Computed values

According to r2SCAN+rVV10, Ge2BiSb3Te8 (Pm) (remark: doubtful: the gap is so narrow that the bands may be inverted) has a mean electron effective mass of 0.16 electron masses.
At the PBE+D3(BJ) level, a sheet of WMoS3Se (Cm) (1 layer) (remark: doubtful) shows a mean electron effective mass of 0.48 electron masses.
According to r2SCAN, Si3Ge2Sn (P3m1) (remark: doubtful: the gap is so narrow that the bands may be inverted) has a mean electron effective mass of 0.07 electron masses.
According to PBEsol, MgZnCdO3 (Cm) has a mean electron effective mass of 0.19 electron masses.
According to PBEsol+D3(BJ), CsBiF6 (cesium hexafluorobismuthate) (R-3) has a mean electron effective mass of 1.15 electron masses.
According to rev-vdW-DF2, Ga2Al2Se5S (Cm) has a mean electron effective mass of 0.19 electron masses.
At the PBE level, MgZnSe2 (P3m1) shows a mean electron effective mass of 0.13 electron masses.
According to PBE+D3(BJ), Sn3S5Se (Cm) (remark: doubtful) has a mean electron effective mass of 0.36 electron masses.